crystal & symmetry & system & method & remark & result \\
\hline
Si–N scission of a water-solvated silicon nitride cluster (Si(NH$_{2}$)$_{2}$F-NHSiH$_{3}$) by H$_{3}$PO$_{4}$ in combination with the H$_{3}$O⁺ cation & - & 3 further explicit waters, etchant at 1 mol/L, its parts already together, associative path & ωB97M-V/SMD//B3LYP-D4 & this method missed its lab check & electronic energy change on forming the reactant complex from the isolated reactants -85.4 kJ/mol; electronic energy change from the separated reactants to the first transition state (forming the Si-O bond) -82.9 kJ/mol; electronic energy of intermediate 1 (adduct) referenced to the infinitely separated reactants -116.0 kJ/mol; second-step (3 H transfers) transition-state electronic energy relative to the reactants at infinite separation -106.1 kJ/mol; electronic energy of the addition intermediate Int2 relative to the separated-reactant asymptote -163.3 kJ/mol; third-transition-state electronic energy ΔE measured from the isolated reactants (Si–O bond making) -122.7 kJ/mol \\
amorphous In-Ga-Zn oxide (In:Ga:Zn = 3:2:1) & - & O atom (of a hydroxyl; neighbours Ga at 1.92 Å (which has 5 O), In at 2.26 Å (6 O), In at 2.54 Å (6 O); H at 1.028 Å; 1.03 Å from the defect) at interstitial H (charge -1; as a hydroxyl; nearest metals Ga at 2.3 Å, Zn at 2.5 Å, Ga at 2.6 Å, In at 2.8 Å and In at 2.8 Å) & LAK ΔSCF on r2SCAN geometries & a learned potential made the glass; metals trap two of the electrons, and in HSE06 such forms are almost never as stable as charge +1; includes a lasting rearrangement of the glass; without the cell's charged background, about 0.2 eV higher per unit of positive charge & O 1s XPS binding energy shift vs. the mean over O atoms in the defect-free film 1.41 eV \\
α-cristobalite SiO2(101) with 4.9 single silanols per nm², after adsorbing 3.7 HCl per nm² & - & removal of one surface atom as H2O(g), 1.63 nm² cell & HSE06//r2SCAN+rVV10 & not checked against measurements; an upper bound & energy of removal at the most favourable site found, using surface ligands where any are needed 0.86 eV \\
bare Ru(0001) surface & - & C atom (in CH3; bonded to 3 H, and to 3 Ru of the surface) of reacted AlHMe2 (split into CH4Al (on Ru) and CH3 (on Ru)), coverage 0.99 per nm² & r2SCAN on r2SCAN+rVV10 geometries & other products may be lower & atoms-in-molecules (AIM) charge on C in the ground state -0.46 e; atoms-in-molecules (AIM) charge on C with the core vacancy present and its charge counted -1.19 e; Bader electrons gained by the adsorbate upon core-hole creation (overestimates the charge transfer) 0.69 \\
amorphous In-Ga-Zn oxide (In:Ga:Zn = 4:1:1) & - & In atom (bonded to 5 O and 1 H; to 5 O without the defect; 2.21 Å from the defect) at an O vacancy holding two H (charge +2; as one H on metal and a hydroxyl; the missing O was bonded to 4 In; nearest metals In at 2.1 Å, In at 2.2 Å, In at 2.3 Å, In at 2.7 Å and In at 3.6 Å) & r²SCAN & such values missed their lab check, which had only other elements; a learned potential made the glass; includes a lasting rearrangement of the glass & indium-115 quadrupolar coupling C_Q 284 MHz; asymmetry parameter η of the electric field gradient tensor 0.54 \\
amorphous InGaZnO4 & - & O atom (bonded to 1 In, 1 Ga and 2 Zn; 2.74 Å from the defect) at an O vacancy (charge +2; the missing O was bonded to 2 In and 2 Ga; nearest metals Ga at 2.2 Å, In at 2.3 Å, Ga at 2.3 Å, In at 2.7 Å and Zn at 3.0 Å) & r²SCAN & such values missed their lab check; a learned potential made the glass; includes a lasting rearrangement of the glass & NQCC C_Q for ¹⁷O -2.96 MHz; asymmetry parameter η of the electric field gradient tensor 0.81 \\
CdS & F-43m & slip by 1/2[1-10] on (111), in the shuffle set & LDA on r2SCAN geometries & not checked against measurements & unstable SFE with out-of-plane relaxation only 552 mJ/m² \\
gaseous Ta(NtBu)(NEt2) & - & name: (tert-butylimido)(diethylamido)tantalum & r2SCAN-D4//ωB97X-D3(BJ) & not checked against measurements & vertical ionisation energy (VIE) 5.78 eV; adiabatic ionization energy (rearranged cation) 5.52 eV; vertical EA 0.44 eV; electron affinity (adiabatic) 0.64 eV; anion VDE 0.94 eV \\
polar orthorhombic (Pca21) Hf$_{0.5}$Zr$_{0.5}$O$_{2}$ with Y on 6.25% of the cation sites and compensating vacancies on 1.56% of the O sites & - & clamped to the polar phase's (001) plane at 0% biaxial strain, in its own lowest orientation, one quasi-random Hf15Zr15Y2O63 cell & r2SCAN+rVV10 & - & mean q$_{B}$(Y) 2.24 e; mean q$_{B}$(Hf) 2.73 e; mean q$_{B}$(Zr) 2.69 e; mean q$_{B}$(O) -1.36 e \\
amorphous ternary oxide containing gallium and zinc in a mole ratio of 5 to 1 & - & Ga atom (neighbours O at 1.80, 1.85 and 1.89 Å; nearest metal Ga at 2.59 Å; 1.95 Å from the defect) with the most spin in its sphere at an O vacancy holding one H (charge 0; as H on metal; the missing O was bonded to 3 Ga; nearest metals Ga at 1.9 Å, Ga at 1.9 Å, Ga at 2.0 Å, Ga at 3.6 Å and Zn at 3.7 Å) & r²SCAN & not checked against measurements; a learned potential made the glass; this method's Ga and In couplings were 30 to 70% too small in two measured radicals; the isotropic part lacks core polarization; this form is never the stable one in HSE06 & a$_{iso}$ for ⁶⁹Ga 1234 MHz; principal value of A(⁶⁹Ga) with the smallest magnitude 1177 MHz; intermediate-magnitude ⁶⁹Ga A-tensor principal component 1181 MHz; ⁶⁹Ga hyperfine tensor eigenvalue of greatest magnitude 1342 MHz \\
isolated neutral Zn–Tl atom pair & - & lowest electronic state found, classical scattering by the repulsive part of the potential, by centre-of-mass energy & scalar-relativistic Hartree-Fock & not checked against measurements & transport cross-section σ$_{tr}$ at E = 100 eV 4.82 Å²; transport cross-section σ$_{tr}$ at E = 300 eV 3.12 Å²; transport cross-section σ$_{tr}$ at E = 1000 eV 1.74 Å²; transport cross-section σ$_{tr}$ at E = 3000 eV 0.966 Å² \\
Cu_3 cluster on the clean GaN(10$\bar{1}$0) surface & - & lowest heaped or upright form & r2SCAN+rVV10 & - & minimum Cu-Cu interatomic distance in the cluster 2.28 angstrom; d$_{min}$(N_surf) 1.87 angstrom; cluster net charge from Bader analysis 0.41 e; net spin magnetization of the cluster by Hirshfeld partitioning 0.3 Bohr magnetons; E$_{adh}$, frozen free-cluster reference (positive = bound) 4.23 eV \\
interstitial H in a heterostructure of amorphous HfO$_{2}$ between Ti$_{3}$AlC(001) electrodes & - & 4.0 Å inside the electrode from interface 1, 7.2×10¹³ per cm² & PBEsol & one site in one model & hydrogen Bader charge -0.83 e \\
second transition state in the aqueous cleavage of the Si-C bond of Si(OH)3-CH=CH2 (a cluster model of a low-k film, as made or after a plasma) by OH⁻ & - & 3 further explicit waters, etchant at 1 mol/L, associative path; at this point: Si-C breaks and H transfer & ωB97M-V/SMD//B3LYP-D4 & - & Si–C(leaving group) Wiberg bond index 0.19; IAO-derived charge of the silicon center 1.88 e; IAO partial charge of the leaving carbon atom -0.67 e \\
amorphous In-Ga-Zn oxide (In:Ga:Zn = 2:1:2) & - & O atom (bonded to 2 In, 1 Ga and 1 Zn; 3.99 Å from the defect) at interstitial H (charge -1; as H on metal; nearest metals In at 1.8 Å, Zn at 1.8 Å, In at 3.0 Å, Zn at 3.1 Å and Zn at 3.2 Å) & r²SCAN & such values missed their lab check; a learned potential made the glass; usually not the lowest form at this charge & NQCC C_Q for ¹⁷O -2.16 MHz; asymmetry parameter η of the electric field gradient tensor 0.44 \\
intermediate in the gas-phase exchange of ligands between HfF$_{4}$ and Al(CH$_{3}$)$_{2}$Cl to give HfClF$_{3}$ and Al(CH$_{3}$)$_{2}$F & - & singlet, with both the old and the new bonds & r2SCAN-D4//ωB97X-D3(BJ) & not checked against measurements & 298 K enthalpy referenced to the isolated reactants -115.9 kJ/mol \\